compound & space group & case & functional & remark & result \\
\hline
TaNiGe & Pnma, no. 62 & structure optimized with r2SCAN, axes chosen so that c > a > b & r²SCAN with spin–orbit coupling + Boltzmann transport with a constant relaxation time & the same calculation in r2SCAN missed its lab check on Hall coefficients for a constant mean free path; a component's sign depends on the scattering that is assumed & ordinary weak-field Hall coefficient at 295 K (negative if electron-like) (field along a) 3.11 ×10⁻¹⁰ m³/C; ordinary weak-field Hall coefficient at 295 K (negative if electron-like) (field along b) 1.97 ×10⁻¹⁰ m³/C; ordinary weak-field Hall coefficient at 295 K (negative if electron-like) (field along c) -1.37 ×10⁻¹⁰ m³/C; ordinary weak-field Hall coefficient at 295 K (negative if electron-like) (averaged over directions) 1.24 ×10⁻¹⁰ m³/C \\
adsorbed SiFI3 on Si-terminated NbSi2(10-12) & - & - & rev-vdW-DF2 & - & zero-point energy change on adsorption 0.01 eV; net Bader charge on the adsorbate -0.02 e; work function change on adsorption (one adsorbate per 1.53 nm²) -0.27 eV; highest harmonic wavenumber of the adsorbate 849 cm-1 \\
HF on NH2/OH/NH-terminated amorphous Si2N2O (1.7/3.4/3.4 groups per nm²) & - & undissociated, 0.85 molecules/nm² & RPBE-D3//r²SCAN+rVV10 & not checked against measurements; one small patch, and a learned potential made the glass; the surface is metastable, as it has a lower form & adsorption energy (negative if bound) -0.73 eV \\
3C-SiC & - & Mo incorporated on the Si sublattice (MoSi), energetically preferred configuration in each charge state & r²SCAN & not checked against measurements & transition level above valence band (+2/+1) 0.37 eV; pressure coefficient of the transition level's height above the valence band (+2/+1) 5 meV/GPa; pressure coefficient of the transition level's depth below the conduction band (+2/+1) -8 meV/GPa \\
ligand-exchange pathway from CuCl + Si2H6 to CuH + SiH3SiH2Cl in the gas phase & - & - & PW6B95-D3(BJ)//ωB97X-D3(BJ) & not checked against measurements; the saddle lies below the separated products & activation enthalpy at 298 K (from separated reactants, singlet path) 7.2 kJ/mol \\
Ni at the Σ11 (113)[1-10] symmetric tilt grain boundary in fcc Cu & - & substituting for Cu, 3.14 solute atoms per nm² & r²SCAN & the solute's site lies off the boundary plane & shortest Ni-Cu distance 2.49 Å; Bader charge of the Ni solute -0.09 e; expansion normal to the boundary, relative to the clean one -0.04 Å \\
α-cristobalite SiO2(101) surface with 4.9 single silanol groups per nm² & - & band of the antisymmetric Zr-Cl stretch of Cl bonded to Zr (one mode per cell) at the reacting site after the step Hf-O-H* + ZrCl4 → Hf-O-ZrCl3* + HCl (earlier: HfCl4 binds at O-H and loses Cl as HCl, then H2O replaces the grafted group's Cl with OH, releasing HCl (three times)), 1.6 nm² per periodic cell & rev-vdW-DF2 & the product may have lower forms & mean length of the stretching bonds 2.355 Å \\
isolated neutral Ne–Y atom pair & - & zero of energy at infinitely separated atoms, lowest electronic state obtained & scalar-relativistic ωB97M-V & not checked against measurements & interaction energy (1.8 Å apart) 2.698 eV; interaction energy (2 Å apart) 1.270 eV; interaction energy (2.2 Å apart) 0.673 eV; interaction energy (2.4 Å apart) 0.378 eV; interaction energy (2.6 Å apart) 0.234 eV; interaction energy (2.8 Å apart) 0.150 eV \\
3R-MoS2 & - & Ni interstitial (Ni(i)) & r²SCAN+rVV10 with HSE06 band edges & a lower state may be missing & zero phonon line (electron capture at charge +1) 1.25 eV; relaxation energy (electron capture at charge +1) 0.03 eV; emission width at 300 K (electron capture at charge +1) 0.09 eV \\
gas-phase ion-pair formation e⁻ + CF3CF2CHF2 → n-C3F7⁺ + H⁻ + e⁻ & - & parent molecule: 1,1,1,2,2,3,3-heptafluoropropane & ωB97M-V//ωB97X-D3(BJ) & not checked against measurements & thermochemical threshold energy at 0 K 12.61 eV \\
the aqueous cleavage of the Ge-Si bond of Ge(SiH3)(OH)2-SiH3 (a cluster model of SiGe) by H3PO4 & - & 3 further explicit waters, etchant at 1 mol/L, direct path with no adduct & ωB97M-V/C-PCM//B3LYP-D4 & this method missed its lab check; the change with temperature is unreliable; ωB97M-V's barriers for Ge and SiGe are far above those from measured etch rates & log10 of the Eyring rate per bond in s⁻¹ (80 °C, 1 mol/L of etchant) -13.8; log10 of the Eyring rate per bond in s⁻¹ (160 °C, 1 mol/L of etchant) -11.0 \\
Ru & P6_3/mmc, no. 194 & cleavage along a (0001) plane doped with Si at Ru sites, 3.95 Si atoms/nm² (1 per 4 primitive surface cells), charge-neutral supercell, cleaved between atomic layers 2.13 Å apart & r²SCAN+rVV10 on r²SCAN geometries & not checked against measurements & change in the rigid work of separation per Si atom (from the pure crystal's) -1.22 eV; peak traction (in rigid separation, estimated at r2SCAN's peak opening) 38.7 GPa; relative change in the peak traction (from the pure crystal's, estimated at r2SCAN's peak opening) -7.9 % \\